MACE-MPA-0 (machine-learned potential) predicts that orthorhombic dicobalt phosphide has an E_form of -0.5 eV per atom. Experiment gives it a formation enthalpy of -46.9 kcal/mol (298 K).
PBE predicts that the (010) orthorhombic cobalt tetraboride surface [Pnnm] (d_slab = 5.3 Å) (remark: doubtful: it includes the strain energy of another functional's geometry) has a surface formation energy of 3.2 J/m^2.
PBE predicts that the (100) orthorhombic Si3GeSn2 surface [Imm2] (6.2 Å film with H-terminated surfaces) has an electron affinity of 3.4 eV.
PBEsol gives a (001) film of YNi (about 11 Å thick, with Si for the outermost Ni) a WF of 3.3 eV.
PBE+D3(BJ) predicts that monoclinic ordered Hf0.5Zr0.5S2 [C2/m] (remark: doubtful) has an electron band mass of 0.59 m₀.
LDA predicts that the (100) orthorhombic CoSc3C4 surface [Immm] (d_slab = 3.4 Å) (remark: doubtful: it includes the strain energy of another functional's geometry) has a surface formation energy of 2.2 J/m^2.
WC predicts that a Zn_{Co} center in fcc cobalt metal (1 out of 27) has a N(E) within ~0.4 eV of E_F of 1.095 states/eV per atom, a spin polarization around the Fermi energy of -58.21 %, a total spin moment m_s of the cell of 41.48 Bohr magnetons and a maximum local spin moment of 1.690 Bohr magnetons.
PBE gives monoclinic NbTaSc6O14 [C2] (remark: doubtful: the cell and its end members may not have kept one structure) an energy relative to the composition-weighted average of Sc3TaO7 and Sc3NbO7 in their C2221 forms of -0.130 meV/atom.